{"formula": "Y3Ag3Ga8", "sg": "C2/m", "xc": "r2SCAN+SOC", "density of states N(E) averaged over approximately EF ± 0.4 eV [states/eV per atom]": 0.266}
{"formula": "AuO2Sr", "sg": "C2/m", "case": "neutral O vacancy defect (5-fold site), supercell of 24 atoms", "xc": "r2SCAN meta-GGA", "calculated widest DOS gap near the Fermi level EF [eV]": 1.684, "calculated gap between the highest occupied and lowest unoccupied levels [eV]": 1.684}
{"formula": "S6SeZn7", "sg": "Imm2", "case": "neutral antisite Se on the S sublattice (site 2 of 3), 28-atom simulation cell, with respect to the elemental phases", "xc": "DFT (PBEsol)", "formation energy E_f [eV]": 0.4}
{"formula": "CsH6AsC2Se2", "sg": "C2/c", "xc": "r2SCAN+rVV10", "calculated widest DOS gap near the Fermi level EF [eV]": 2.747, "calculated gap between the highest occupied and lowest unoccupied levels [eV]": 2.747}
{"formula": "NiO2", "sg": "P63mc", "case": "2D form, 3L", "xc": "r2SCAN+D3(BJ)", "cleaving energy [J/m2]": 0.4}
{"formula": "CuNi3Pt2", "sg": "P4/mmm", "xc": "DFT (PBEsol)", "magnetization M [μ_B/atom]": 0.4}
{"formula": "SeTe7V3W", "sg": "R3m", "case": "neutral antisite W on the Te sublattice (site 6 of 7), supercell of 36 atoms", "xc": "HSE06 hybrid DFT", "remark": "doubtful: the cells may be in different spin or electronic states, so their differences needn't come from the stated change", "density of states N(E) averaged over approximately EF ± 0.4 eV [states/eV per atom]": 0.137, "near-EF spin polarization [%]": 6.57, "net μ_spin per cell [μB]": 7.803, "highest spin magnetic moment among all atomic sites [μB]": 1.543}
{"formula": "D019 InTi3", "case": "substitutional Y on the In site, 1/6 substitution", "xc": "HSE03", "density of states N(E) averaged over approximately EF ± 0.4 eV [states/eV per atom]": 0.828}